- methylated a-SiO₂ slab modeling SiOCH, bearing 2.8 Si-CH₃ groups and 1.4 OH groups per nm², TiCl4 adsorbed, 1.45 nm² cell: r2SCAN+rVV10 (remark: one patch of a glass that a learned potential made; the slab may have a lower form) nearest-neighbour distance from the molecule's Ti to surface O 2.29 Å, nearest-neighbour distance from the molecule's Cl to surface H 2.37 Å, percentage elongation of the most stretched Ti-Cl bond of the adsorbate 3 %, net Bader charge on the adsorbed molecule -0.02 e